Computed values

YSc2N3 in Immm | PET-MAD-S 1.6+D3(BJ) (machine-learned potential) | bulk modulus B_0: 177 GPa
CuTaO3 in R-3c | MACE-MPA-0+D3(BJ) (machine-learned potential) | bulk modulus B_0: 216 GPa
L12 MnPt3 | DFT-PBE | bulk modulus B_0: 216 GPa
hexagonal indium nitride | DFT-PBE | bulk modulus B_0: 121 GPa; vs observed: bulk modulus = 125 GPa (wurtzite, X-ray diffraction)
Ti3CoSi4 in Pm | PET-OMat-S (machine-learned potential) | bulk modulus B_0: 149 GPa
AlGaP2Se8 in C2 | MACE-MPA-0+D3(BJ) (machine-learned potential) | bulk modulus B_0: 28 GPa
wurtzite indium antimonide | DFT-PBE | bulk modulus B_0: 37 GPa; vs observed: InSb (zincblende, F-43m): bulk modulus = 48 GPa (low-temperature limit)
Hf2ZrCN2 in Imm2 | PET-OMAD-S (machine-learned potential) | bulk modulus B_0: 242 GPa
GaAl2P3 in P3m1 | DFT-PBEsol | bulk modulus B_0: 86 GPa
GeSSe in P-3m1 | DFT (LDA) | bulk modulus B_0: 43 GPa
HgSO4 in Pmn21 | MACE-MPA-0 (machine-learned potential) | bulk modulus B_0: 48 GPa
VWC2 in Pmm2 | MACE-MPA-0 (machine-learned potential) | bulk modulus B_0: 398 GPa
AuCuIn4 in I422 | PET-OMat-S (machine-learned potential) | bulk modulus B_0: 61 GPa
Ta7NbC8 in C2/m | PET-OMat-S (machine-learned potential) | bulk modulus B_0: 315 GPa
W2MoCrN4 in P-3m1 | DFT (LDA) (remark: doubtful) | bulk modulus B_0: 412 GPa
TiNbCrN3 in P3m1 | SevenNet-0 (machine-learned potential) | bulk modulus B_0: 165 GPa